Simulation summary

We ran GGA-PBEsol on a random distribution of Mg on the Al sublattice of CuAl₂ (No. 140) (Al-site fraction 9%, overall site fraction 6.2/100) and found that its D_calc is 4.41 g/cm³ and its volumetric strain with respect to the ideal crystal with an equal number of sites (error bar of at least 0.5 percentage points) is 1.4 %. We ran r²SCAN+rVV10 on monoclinic (P21/c) ZrO2 with Al on 12.5% of the cation sites and compensating vacancies on 3.12% of the O sites, with the dopants clustered on neighbouring sites (stress-free, Zr28Al4O62 cell) and found that its density (ρ) is 5.540 g/cm³ and its effective polar phonon frequency ω_eff is 349 cm-1.